{"compound": "sodium cerium double molybdate", "space_group": "I4̄", "method": "r2SCAN+U shifted to the HSE06 gap", "refractive index at long wavelengths": 2.03, "electronic permittivity": 4.12, "refractive index at 589 nm": 2.08, "birefringence at long wavelengths": 0.047, "birefringence at 589 nm": 0.048, "Abbe number": 25}
{"compound": "Hf1 N4 Na2 U1", "space_group": "P2/m", "method": "r2SCAN shifted to the HSE06 gap", "refractive index at long wavelengths": 2.54, "electronic permittivity": 6.45, "refractive index at 589 nm": 2.75, "birefringence at long wavelengths": 0.591, "birefringence at 589 nm": 0.734, "onset of direct absorption at 1 per μm [eV]": 2.45}
{"compound": "Ba3GdInS6", "space_group": "R-3c", "method": "r2SCAN+rVV10 shifted to the HSE06 gap", "refractive index at long wavelengths": 2.34, "electronic permittivity": 5.47, "refractive index at 589 nm": 2.46, "birefringence at long wavelengths": 0.083, "birefringence at 589 nm": 0.109, "Abbe number": 15}
{"compound": "Hf2O(AsO4)2", "space_group": "C2/m", "method": "r2SCAN shifted to the HSE06 gap", "refractive index at long wavelengths": 1.79, "electronic permittivity": 3.20, "refractive index at 589 nm": 1.81, "birefringence at long wavelengths": 0.030, "birefringence at 589 nm": 0.031, "Abbe number": 51}
{"compound": "Gd2MgTiO6", "space_group": "P21/c", "method": "r2SCAN shifted to the HSE06 gap", "refractive index at long wavelengths": 2.09, "electronic permittivity": 4.38, "refractive index at 589 nm": 2.14, "birefringence at long wavelengths": 0.037, "birefringence at 589 nm": 0.040, "Abbe number": 33}
{"compound": "Ba2 Hf1 N4 Ti1", "space_group": "P4mm", "method": "r2SCAN shifted to the HSE06 gap", "refractive index at long wavelengths": 2.57, "electronic permittivity": 6.58, "refractive index at 589 nm": 2.80, "birefringence at long wavelengths": 0.069, "birefringence at 589 nm": 0.000, "onset of direct absorption at 1 per μm [eV]": 1.98}
{"compound": "KAg3O2", "space_group": "Ibam", "method": "r2SCAN shifted to the HSE06 gap", "refractive index at long wavelengths": 2.26, "electronic permittivity": 5.13, "refractive index at 589 nm": 2.42, "birefringence at long wavelengths": 0.088, "birefringence at 589 nm": 0.125, "onset of direct absorption at 1 per μm [eV]": 2.64}
{"compound": "Sr2Pb2Cu3CmO8", "space_group": "P2/m", "method": "r2SCAN shifted to the HSE06 gap", "refractive index at long wavelengths": 2.44, "electronic permittivity": 5.95, "refractive index at 589 nm": 2.73, "birefringence at long wavelengths": 0.151, "birefringence at 589 nm": 0.194, "onset of direct absorption at 1 per μm [eV]": 2.19}
{"compound": "Li2NpZrO6", "space_group": "R3", "method": "r2SCAN shifted to the HSE06 gap", "refractive index at long wavelengths": 2.11, "electronic permittivity": 4.45, "refractive index at 589 nm": 2.17, "birefringence at long wavelengths": 0.023, "birefringence at 589 nm": 0.026, "Abbe number": 25}
{"compound": "Au2 F8 Mn1", "space_group": "P1̄", "method": "r2SCAN+U+rVV10 shifted to the HSE06 gap", "refractive index at long wavelengths": 2.30, "electronic permittivity": 5.27, "birefringence at long wavelengths": 1.358, "birefringence at 589 nm": 1.199, "onset of direct absorption at 1 per μm [eV]": 1.30, "theoretical onset above band gap [eV]": 0.00}
{"compound": "Ga3 O14 Sb1 Si2 Sr3", "space_group": "P321", "method": "r2SCAN shifted to the HSE06 gap", "refractive index at long wavelengths": 1.72, "electronic permittivity": 2.97, "refractive index at 589 nm": 1.74, "birefringence at long wavelengths": 0.019, "birefringence at 589 nm": 0.019, "Abbe number": 57}
{"compound": "F6 Li2 Mg1 V1", "space_group": "R3", "method": "r2SCAN+U shifted to the HSE06 gap", "refractive index at long wavelengths": 1.44, "electronic permittivity": 2.07, "refractive index at 589 nm": 1.45, "birefringence at long wavelengths": 0.000, "birefringence at 589 nm": 0.000, "Abbe number": 96}
{"compound": "potassium metagermanate", "space_group": "Cmc2₁", "method": "r2SCAN shifted to the HSE06 gap", "refractive index at long wavelengths": 1.59, "electronic permittivity": 2.53, "refractive index at 589 nm": 1.61, "birefringence at long wavelengths": 0.022, "birefringence at 589 nm": 0.023, "Abbe number": 46}
{"compound": "K1 O8", "space_group": "P1", "method": "r2SCAN shifted to the HSE06 gap", "refractive index at long wavelengths": 2.20, "electronic permittivity": 4.82, "refractive index at 589 nm": 0.84, "birefringence at long wavelengths": 0.752, "birefringence at 589 nm": 1.618, "onset of direct absorption at 1 per μm [eV]": 0.84}
{"compound": "Au4 K1 P2 Rb1", "space_group": "I4̄m2", "method": "r2SCAN+rVV10 shifted to the HSE06 gap", "refractive index at long wavelengths": 3.42, "electronic permittivity": 11.7, "refractive index at 589 nm": 3.92, "birefringence at long wavelengths": 0.282, "birefringence at 589 nm": 1.920, "onset of direct absorption at 1 per μm [eV]": 0.97}
{"compound": "Ag2 Ba2 S2 Se1", "space_group": "C2/m", "method": "r2SCAN+rVV10 shifted to the HSE06 gap", "refractive index at long wavelengths": 2.43, "electronic permittivity": 5.93, "refractive index at 589 nm": 2.75, "birefringence at long wavelengths": 0.091, "birefringence at 589 nm": 0.201, "onset of direct absorption at 1 per μm [eV]": 2.14}
{"compound": "C4H4N8", "space_group": "P21/c", "method": "r2SCAN+rVV10 shifted to the HSE06 gap", "refractive index at long wavelengths": 1.81, "electronic permittivity": 3.29, "refractive index at 589 nm": 1.87, "birefringence at long wavelengths": 0.364, "birefringence at 589 nm": 0.418, "Abbe number": 20}
{"compound": "Ce1 O4 Pb1 Rb2", "space_group": "P2/m", "method": "r2SCAN shifted to the HSE06 gap", "refractive index at long wavelengths": 2.06, "electronic permittivity": 4.24, "refractive index at 589 nm": 2.14, "birefringence at long wavelengths": 0.206, "birefringence at 589 nm": 0.242, "Abbe number": 18}
{"compound": "Li4Ba3Si2N6", "space_group": "C2/m", "method": "r2SCAN shifted to the HSE06 gap", "refractive index at long wavelengths": 2.27, "electronic permittivity": 5.16, "refractive index at 589 nm": 2.39, "birefringence at long wavelengths": 0.126, "birefringence at 589 nm": 0.191, "onset of direct absorption at 1 per μm [eV]": 2.73}
{"compound": "Br6 Li2 Pd1", "space_group": "P3̄1m", "method": "r2SCAN+rVV10 shifted to the HSE06 gap", "refractive index at long wavelengths": 2.39, "electronic permittivity": 5.73, "refractive index at 589 nm": 3.11, "birefringence at long wavelengths": 0.136, "birefringence at 589 nm": 0.382, "onset of direct absorption at 1 per μm [eV]": 2.19}
{"compound": "Fr2KNbTe4", "space_group": "I-42m", "method": "r2SCAN+rVV10 shifted to the HSE06 gap", "refractive index at long wavelengths": 2.37, "electronic permittivity": 5.60, "refractive index at 589 nm": 2.91, "birefringence at long wavelengths": 0.019, "birefringence at 589 nm": 0.034, "onset of direct absorption at 1 per μm [eV]": 1.87}
{"compound": "NH4Zn(HPO4)(H2PO4)", "space_group": "P21/c", "method": "r2SCAN+rVV10 shifted to the HSE06 gap", "refractive index at long wavelengths": 1.54, "electronic permittivity": 2.38, "refractive index at 589 nm": 1.55, "birefringence at long wavelengths": 0.036, "birefringence at 589 nm": 0.037, "Abbe number": 83}
{"compound": "thionyl difluoride", "space_group": "P2₁/c", "method": "r2SCAN+rVV10 shifted to the HSE06 gap", "refractive index at long wavelengths": 1.53, "electronic permittivity": 2.36, "refractive index at 589 nm": 1.55, "birefringence at long wavelengths": 0.073, "birefringence at 589 nm": 0.076, "Abbe number": 57}
{"compound": "Y4Hf3O12", "space_group": "P-1", "method": "r2SCAN shifted to the HSE06 gap", "refractive index at long wavelengths": 1.97, "electronic permittivity": 3.88, "refractive index at 589 nm": 2.00, "birefringence at long wavelengths": 0.031, "birefringence at 589 nm": 0.034, "Abbe number": 48}